First-principles data

When the surface step H2O* + F* → HF* + OH* on the Al/Cu-terminated (101) surface of θ-CuAl2 is calculated with harmonic transition-state theory on RPBE//rev-vdW-DF2 (remark: a lower minimum lies just before the saddle), the log10 of the forward rate constant in s⁻¹ (200 °C, per site at unit coverages) is 7.0, the log10 of the forward rate constant in s⁻¹ (300 °C, per site at unit coverages) is 8.2 and the log10 of the forward rate constant in s⁻¹ (400 °C, per site at unit coverages) is 9.1.

When IrCl(CO)3(ads) → Ir(CO)3(ads) + Cl(ads) on Ir(111) at a CH3 precoverage of 5.8 nm⁻² (in-plane cell area 1.03 nm²) is calculated with harmonic transition-state theory on r2SCAN+rVV10//rev-vdW-DF2 (remark: the same calculation in rev-vdW-DF2 missed its lab check on clean surfaces' barriers; an adsorbed state may be short-lived; no saddle, as the path falls straight to the products; may be too fast, as any rise to the separated fragments isn't counted), the log10 of the forward rate constant in s⁻¹ (200 °C) is 11.0, the log10 of the forward rate constant in s⁻¹ (300 °C) is 11.3 and the log10 of the forward rate constant in s⁻¹ (400 °C) is 11.5.

When the reaction Ti(CH3)2(Cp)* → Ti(CH3)(Cp)* + CH3* on Si/Ti-terminated Ti5Si3(0001) is calculated with harmonic transition-state theory on optB88-vdW//rev-vdW-DF2 (remark: the same calculation in rev-vdW-DF2 missed its lab check on barriers; the program warned about an electronic state; the barrier may be far too high, as the path may not begin at the reactant's lowest pose), the log10 of the forward rate constant in s⁻¹ (200 °C) is 7.6, the log10 of the forward rate constant in s⁻¹ (300 °C) is 8.4, the log10 of the forward rate constant in s⁻¹ (400 °C) is 9.0 and the log10 of the backward rate constant in s⁻¹ (300 °C, per site at unit coverages) is 1.9.

When the dissociation of adsorbed Mo(CH2CHCHCH2)2 into adsorbed Mo(CH2CHCHCH2)(CH2CHCHCH) and H on Mo(110) is calculated with harmonic transition-state theory on optB88-vdW//rev-vdW-DF2 (remark: the same calculation in rev-vdW-DF2 missed its lab check on barriers), the log10 of the forward rate constant in s⁻¹ (200 °C) is 8.0, the log10 of the forward rate constant in s⁻¹ (300 °C) is 8.9, the log10 of the forward rate constant in s⁻¹ (400 °C) is 9.6 and the log10 of the backward rate constant in s⁻¹ (300 °C, per site at unit coverages) is 5.1.

We ran harmonic transition-state theory on r2SCAN+rVV10//rev-vdW-DF2 on CH3CH(CH2)CH3* → CH3C(CH2)CH3* + H* on Al/Cu-terminated η2-CuAl(001) (axes b < c < a) (remark: the same calculation in rev-vdW-DF2 missed its lab check on barriers; the barrier may be too low, as DFT didn't follow the whole path) and found that its log10 of the forward rate constant in s⁻¹ (200 °C) is 3.2, its log10 of the forward rate constant in s⁻¹ (300 °C) is 5.0, its log10 of the forward rate constant in s⁻¹ (400 °C) is 6.2 and its log10 of the backward rate constant in s⁻¹ (300 °C, per site at unit coverages) is 8.0.

We ran harmonic transition-state theory on RPBE//rev-vdW-DF2 on NiCl2(ads) → NiCl(ads) + Cl(ads) on Al-terminated Ni2Al3(10-11) (remark: it probably has a faster way to split) and found that its log10 of the forward rate constant in s⁻¹ (200 °C) is 11.3, its log10 of the forward rate constant in s⁻¹ (300 °C) is 11.5, its log10 of the forward rate constant in s⁻¹ (400 °C) is 11.6, its log10 of the backward rate constant in s⁻¹ (300 °C, per site at unit coverages) is 9.0 and its log10 of the reaction probability per collision from the gas (300 °C) is 0.0.

We ran harmonic transition-state theory on rev-vdW-DF2 on the reaction Ti(N(CH3)2)(NH3)(Cp)* → Ti(N(CH3)2)(Cp)* + NH3* on N/Ti-terminated TiN(100) (remark: this method missed its lab check on barriers) and found that its log10 of the forward rate constant in s⁻¹ (200 °C) is 12.2, its log10 of the forward rate constant in s⁻¹ (300 °C) is 12.3, its log10 of the forward rate constant in s⁻¹ (400 °C) is 12.4 and its log10 of the backward rate constant in s⁻¹ (300 °C, per site at unit coverages) is 7.7.

We ran harmonic transition-state theory on optB88-vdW//rev-vdW-DF2 on the reaction HfCp(NH)Cl2* → HfCp(NH)Cl* + Cl* on Hf/N-terminated HfN(100) (remark: the same calculation in rev-vdW-DF2 missed its lab check on barriers) and found that its log10 of the forward rate constant in s⁻¹ (200 °C) is 11.6, its log10 of the forward rate constant in s⁻¹ (300 °C) is 11.7, its log10 of the forward rate constant in s⁻¹ (400 °C) is 11.8 and its log10 of the backward rate constant in s⁻¹ (300 °C, per site at unit coverages) is 9.1.

We ran harmonic transition-state theory on RPBE//rev-vdW-DF2 on the reaction O2* → 2 O* on Si-terminated ZrSi2(021) (axes c < a < b) (remark: it probably has a faster way to split; the saddle is mainly another motion than the bond's breaking) and found that its log10 of the forward rate constant in s⁻¹ (200 °C) is 11.8, its log10 of the forward rate constant in s⁻¹ (300 °C) is 12.0, its log10 of the forward rate constant in s⁻¹ (400 °C) is 12.1, its log10 of the backward rate constant in s⁻¹ (300 °C, per site at unit coverages) is -28.2 and its log10 of the reaction probability per collision from the gas (300 °C) is 0.0.

When Ni(CH2CHCH2)2* → Ni(CH2CHCH2)* + CH2CHCH2* on CH2CHCH2-precovered (1.7 nm⁻²) Ni/Si-terminated NiSi(111) (in-plane cell area 1.16 nm²) is calculated with harmonic transition-state theory on rev-vdW-DF2 (remark: this method missed its lab check on clean surfaces' barriers; the layer rearranges into a higher form than its reference, and a lower one may exist; may be too fast, as any rise to the separated fragments isn't counted), the log10 of the forward rate constant in s⁻¹ (200 °C) is 11.5, the log10 of the forward rate constant in s⁻¹ (300 °C) is 11.8, the log10 of the forward rate constant in s⁻¹ (400 °C) is 12.0 and the log10 of the reaction probability per collision from the gas (300 °C, if the layer doesn't block it) is 0.0.

When the reaction Al(C2H5)(acac)* → Al(acac)* + C2H5* on Al-terminated NiAl(100) (acac: acetylacetonate) is calculated with harmonic transition-state theory on RPBE//rev-vdW-DF2 (remark: the barrier may be far too high, as the top wasn't joined to the reactant; no saddle, as the path falls straight to the products), the log10 of the forward rate constant in s⁻¹ (200 °C) is -0.9, the log10 of the forward rate constant in s⁻¹ (300 °C) is 1.5, the log10 of the forward rate constant in s⁻¹ (400 °C) is 3.2 and the log10 of the backward rate constant in s⁻¹ (300 °C, per site at unit coverages) is 5.3.

When the dissociation of adsorbed HI into adsorbed H and I on the Si-terminated (112) surface of tetragonal WSi2 precovered with 6.4 I per nm² (in-plane cell area 1.24 nm²) is calculated with harmonic transition-state theory on optB88-vdW//rev-vdW-DF2 (remark: the same calculation in rev-vdW-DF2 missed its lab check on clean surfaces' barriers; the surface itself rearranges), the log10 of the forward rate constant in s⁻¹ (200 °C) is 6.4, the log10 of the forward rate constant in s⁻¹ (300 °C) is 7.4, the log10 of the forward rate constant in s⁻¹ (400 °C) is 8.1, the log10 of the backward rate constant in s⁻¹ (300 °C, per site at unit coverages) is 1.0 and the log10 of the reaction probability per collision from the gas (300 °C, if the layer doesn't block it) is -4.4.